First-principles data

* amorphous InGaZnO4 quenched at 270 K/ps, O atom (bonded to 1 In and 2 Ga; 3.17 Å from the defect) at an O vacancy (charge +2; the missing O was bonded to 1 In, 1 Ga and 2 Zn; nearest metals In at 2.2 Å, Ga at 2.4 Å, Zn at 2.4 Å, Zn at 2.5 Å and In at 3.6 Å): r²SCAN (remark: not checked against measurements; a learned potential made the glass; without the cell's charged background, about 0.2 eV higher per unit of positive charge; with the core hole its sign may differ) initial-state oxygen 1s core-electron binding energy minus its mean value in the film without defects 0.95 eV, O 1s binding energy shift in the initial-state approximation, relative to the same atom without the defect 0.34 eV
* gas-phase ion-pair formation e⁻ + IrCp2 → IrCp⁺ + Cp⁻ + e⁻: ωB97M-V//ωB97X-D3(BJ) (remark: not checked against measurements) thermodynamic threshold energy at 0 K 9.18 eV
* interstitial H in amorphous Ga-Zn oxide (Ga:Zn = 2:1), 32 sampled sites that can trap electrons, Fermi level at the conduction band minimum: HISS (remark: a learned potential made the glass) percentage of sites with q = -1 as the lowest-energy charge state 81 %, percentage of sites with q = +1 as the lowest-energy charge state 19 %
* clean (001) surface of AlAs in the c(4×4)β structure, reaction 2 As (top layer) → As2(g) + a dimer vacancy (desorption of a group V dimer) at the two atoms of one dimer (bare As and bare As), central member of a block of dimers, supercell area 1.28 nm²: RPBE//r2SCAN+rVV10 (remark: not checked against measurements; for the first to leave a perfect terrace) reaction energy with products at infinite separation 3.46 eV
* tetragonal (P42/nmc) Hf0.5Zr0.5O2 with uncompensated vacancies on 3.12% of the O sites, stress-free, one quasi-random Hf16Zr16O62 cell: GGA-PBEsol (remark: not checked against measurements) min(apc, bpc, cpc) 5.052 Å, intermediate edge length of the pseudocubic cell 5.052 Å, max(apc, bpc, cpc) 5.161 Å
* rearranged form of amorphous HfO2 with F, surface area of 1.20 nm² per cell: r2SCAN+rVV10 (remark: one patch of a glass that a learned potential made) highest occupied energy level in the top half of the slab with respect to vacuum -7.68 eV, conduction band minimum of the slab's upper half relative to vacuum -3.21 eV
* second intermediate in the aqueous cleavage of the Si-N bond of Si(NHSiH3)F2-NHSiH3 (a cluster model of silicon nitride) by HF with H3O⁺, 3 further explicit waters, etchant at 1 mol/L, its parts already together, associative path; at this point: adduct: B3LYP-D4/C-PCM interatomic distance r(Si-N) for the bond to the departing group 1.856 Å
* one Ti atom on free-standing monolayer 1H-WS2 with a vacancy of one W and all its six S neighbours: RPBE on r2SCAN+rVV10 geometries (remark: the same calculation in r2SCAN+rVV10 missed its lab check; includes a lasting relaxation of the sheet; the empty opening is metastable) binding energy at the global-minimum site with respect to the free atom, positive if bound 7.29 eV, energy at the top of the pass-through barrier, relative to the atom far from the sheet -7.11 eV, ΔE at the most stable site, relative to an adatom on the defect-free sheet -5.75 eV, energy relative to an adatom on the pristine sheet at the transition state for passing through -5.57 eV
* gaseous Ga2(C7H13N2)2(Me)4 (C7H13N2 has SMILES CC(C)[N-]C1=NCCC1), from the crystal with space group P21/c, 2 formula units per primitive cell, hypothetical packing copied from the Al analogue: rev-vdW-DF2 electric dipole moment 0.00 D, average length of the Ga–N bonds 2.018 Å, average length of the Ga–C bonds 1.989 Å
* gas-phase reaction VI4 → VI3 + I: r2SCAN-D4//PBE0-D3(BJ) bond dissociation enthalpy at 298 K 203.2 kJ mol⁻¹
* reaction Ru(Cp)* → Ru(cyclo[CCHCHCHCH])* + H* on Ru(0001) precovered with 3.9 O per nm², in-plane cell area 1.02 nm²: rev-vdW-DF2 C-H bond length in the transition state (breaking bond) 1.57 Å, magnitude of the imaginary vibrational wavenumber at the saddle point, slab kept rigid 755 cm-1, Bader charge on the adsorbate in the transition state (net) -0.02 e, zero-point energy contribution to the forward activation barrier -0.17 eV
* amorphous Al2O3 with 7.2 OH per nm², reaction [C2H3O2]* + Mo(cht)(CO)3 → [C2H3O2]Mo(cht)(CO)2* + CO (Mo(cht)(CO)3 = tricarbonyl(cycloheptatriene)molybdenum) at a full inhibitor layer of acetic acid (bound by AcOH + OH* → C2H3O2* + H2O; 5.4 per nm²), less one molecule per cell,, 1.11 nm² cell, gas at 10 Pa: transition-state theory on HSE06-D3(BJ)//r2SCAN+rVV10 (remark: not checked against measurements; one patch of a glass that a learned potential made; the reference layer relaxed to a lower form; the slab has a lower form; with estimated vibrations) Ea for desorption of the gaseous product (Arrhenius, 250 °C) 0.18 eV, log10 of the rate coefficient for desorption of the gaseous product in s⁻¹ at 250 °C 12.7
* tetragonal zirconium dihydride, relaxed using the r2SCAN functional: r2SCAN + Boltzmann transport with a constant mean free path (remark: not checked against measurements) Δρ⊥/ρ0 (orbital, averaged over three axes, Bλ = 100 T·nm) 1.6 %, Δρ⊥/ρ0 (orbital, averaged over three axes, Bλ = 1000 T·nm) 72 %, longitudinal Lorentz-force magnetoresistance Δρ/ρ0 (three-axis mean, B × mean free path = 100 T nm) 0.89 %, longitudinal Lorentz-force magnetoresistance Δρ/ρ0 (three-axis mean, B × mean free path = 1000 T nm) 25 %
* pristine W(110) compared to a-SiO2 with a surface OH density of 4.1 per nm², initial uptake of HfI4 after the inhibitor (dimethylamino)trimethylsilane (100 Pa; a layer with a one-molecule gap in each cell wherever it stays), precursor partial pressure 10 Pa: transition-state theory on rev-vdW-DF2//r2SCAN+rVV10 (no better than guessing on published processes) (remark: this method missed its lab check on sticking probabilities; first steps on ideal surfaces, not a film's selectivity; one patch of a glass that a learned potential made; the reference surface relaxed to a lower form; the slab has a lower form; this approach missed its lab check on selectivity; uptake on SiO2 may be too high; uptake on W(110) may be too high) lg of the substrate-to-substrate uptake rate ratio, W(110) divided by SiO2, T = 150 °C 6.2, lg of the substrate-to-substrate uptake rate ratio, W(110) divided by SiO2, T = 250 °C 6.0
* aqueous-phase scission of the silicon–oxygen bond in Si(OSiH3)2(OH)-OSiH3 (a molecular model for SiO2) by the H2PO4⁻ ion, 3 extra explicit H2O, [etchant] = 1 M, associative pathway: ωB97M-V/C-PCM//B3LYP-D4 (remark: this method missed its lab check; the change with temperature is unreliable) log10 of the pseudo-first-order Eyring rate constant per bond in s⁻¹ at 80 °C and 1 mol/L etchant 3.1, log10 of the pseudo-first-order Eyring rate constant per bond in s⁻¹ at 160 °C and 1 mol/L etchant 2.9
* zinc-blende InP (space group F-43m), vacancy of P next to interstitial H, charge +2: r²SCAN Bader partial charge q on one indium atom lying 2.1 Å from the defect center 0.84 e, mean QTAIM charge q(In) of 2 atoms 3.0 Å from the centre of the defect 0.78 e, Bader partial charge q on one indium atom lying 3.1 Å from the defect center 0.79 e, mean QTAIM charge q(P) of 3 atoms 3.9 Å from the centre of the defect -0.81 e, mean QTAIM charge q(P) of 5 atoms 4.2 Å from the centre of the defect -0.80 e, mean QTAIM charge q(P) of 3 atoms 4.4 Å from the centre of the defect -0.81 e
* gas-phase reaction Sn(OtBu)2 → Sn(OtBu) + OtBu: ωB97M-V//PBE0-D3(BJ) (remark: not checked against measurements) bond dissociation enthalpy at 298 K 344.4 kJ mol⁻¹, reaction Gibbs free energy at 298 K and 1 bar 289 kJ mol⁻¹, reaction Gibbs free energy at 500 K and 1 bar 248 kJ mol⁻¹, reaction Gibbs free energy at 700 K and 1 bar 207 kJ mol⁻¹
* a-SiO2 (4.1 OH/nm²), tris(acetylacetonato)ruthenium adsorbed on a full inhibitor layer of bis(dimethylamino)dimethylsilane (bound by SiMe2(NMe2)2 + H* → SiC4H12N* + C2H7N; 2.1 per nm²), less one molecule per cell,, A = 1.45 nm² per cell: rev-vdW-DF2//r2SCAN+rVV10 (remark: not checked against measurements; one patch of a glass that a learned potential made; the reference layer relaxed to a lower form; the slab has a lower form) molecular adsorption energy, E(surface + molecule) − E(surface) − E(molecule) -1.09 eV
* dissociation of SiClN(C(CH3)(NCH(CH3)2))(CH(CH3)2)* into iPr-amd* and SiCl* on Si-terminated NiSi2(111), iPr-amd: N,N'-diisopropylacetamidinate: harmonic transition-state theory on rev-vdW-DF2 (remark: this method missed its lab check on barriers; the barrier may be too low, as DFT didn't follow the whole path) 200 °C forward rate constant, log10(k/s⁻¹) 6.0, 300 °C forward rate constant, log10(k/s⁻¹) 7.2, 400 °C forward rate constant, log10(k/s⁻¹) 8.1, log10 of the reverse rate constant in s⁻¹ at 300 °C, per site at unit coverages 6.6
* reaction between surface-bound AlF and H that leaves Al and HF adsorbed on the (110) plane of tungsten: harmonic transition-state theory on rev-vdW-DF2 (remark: this method missed its lab check on barriers) base-10 logarithm of the per-site forward rate constant in s⁻¹ at 200 °C and unit coverages -13.5, base-10 logarithm of the per-site forward rate constant in s⁻¹ at 300 °C and unit coverages -8.6, base-10 logarithm of the per-site forward rate constant in s⁻¹ at 400 °C and unit coverages -5.2, log10 of the reverse rate constant in s⁻¹ at 300 °C, per site at unit coverages 12.0
* the aqueous cleavage of the Y-O bond of YF2(H2O)-OY(OH)2(H2O) (a cluster model of Y2O3) by HCl, 3 further explicit waters, etchant at 1 mol/L, its parts already together, a path on which the metal first binds the new group: r2SCAN-D4/SMD//B3LYP-D4 (remark: this method missed its lab check; the change with temperature is unreliable; rough, as its top isn't a saddle; the metal has fewer neighbors than in many solids, so may react far more easily than its film; the metal may hold too few waters; ωB97M-V's barriers on metals are below measured ones; forms with a further bridge, which can be much lower, were left out) log10(k_Eyring/s⁻¹) per bond at 80 °C with 1 mol/L pre-associated etchant 7.0
* aqueous conversion of [ZrF3(OH)(H2O)4] (dodecahedral, singlet) to [ZrF3(OH)(H2O)2] (octahedral, singlet), stoichiometry completed with H₂O(l): ωB97M-V/SMD//B3LYP-D4 with 12 explicit outer waters and a learned potential's vibrations (remark: not checked against measurements; unsure by about 10 kJ/mol) standard Gibbs energy change (ΔG°, 25 °C) 1.0 kJ mol⁻¹
* a-Si3N4 surface bearing 4.3 NH2 groups and 4.3 NH groups per nm², reaction RuO4 → RuO4* (in which the surface's Si-N bond parts) at a full inhibitor layer of butylamine (bound by BuNH2 → C4H11N*; 1.7 per nm²), A = 1.16 nm² per cell: r2SCAN+rVV10 (remark: not checked against measurements; from a constrained structure, not a true saddle; its edge-sharing tetrahedra may be unusually reactive; one patch of a glass that a learned potential made; the adsorbed precursor is ionized, so this holds only at about one per cell; the slab has a lower form) ΔE‡ (from the adsorbed state) 4.29 eV
* amorphous GeS2, reaction Ge-S + H2O → Ge-OH + H-S of one molecule with one Ge-S bond, lowest found in a search over such bonds: r2SCAN on r2SCAN+rVV10 geometries (remark: barely checked against measurements; a learned potential made the glass; probably about 0.2 eV too low, to judge by coupled cluster on molecules; the attacked bond doesn't fully break) transition-state energy relative to the gas-phase molecule and pristine glass -0.11 eV